Simulation summary

[HISS] V_O + H near the interface of amorphous Al2O3 on single-layer MoS2, in the amorphous Al2O3, 1.5 Å away from interface 1 (remark: one site in one model; the passivant doesn't stay bonded at the defect; includes a wider rearrangement of the stack; an unsure charge correction; its depth differs with its charge; the same calculation in HSE06 missed its lab check): Et − EV (+3/+1, ML MoS2) = 2.08 eV
[r²SCAN+rVV10] substitutional S on the O site near the interface of amorphous HfO2 on monolayer MoS2, d = 0.9 Å from interface 2 into a-HfO2, local coordination 3 × Hf (remark: one site in one model; a nearby site is lower; a lower state of another sort isn't counted; includes a wider rearrangement of the stack; not converged with the cell's size; an unsure charge correction; the same calculation in HSE06 missed its lab check): Et − EV (+6/+2, ML MoS2) = 1.03 eV